Computed values

| Formula | Space group | measured | Functional | Incompressibility [GPa] |
|---|---|---|---|---|
| Na3F2Cl | C2/m, No. 12 | - | PET-MAD-S 1.6 (machine-learned potential) | 37 |
| AgW3 | R-3m, No. 166 | - | EAM (force field) | 260 |
| Mo4Se4TeS3 | Cm, No. 8 | - | PET-OMAD-S+D3(BJ) (machine-learned potential) | 72 |
| CoCl2 | C2/m, No. 12 | CoCl2 (R-3m): bulk modulus = 22.9 GPa | rVV10 | 29 |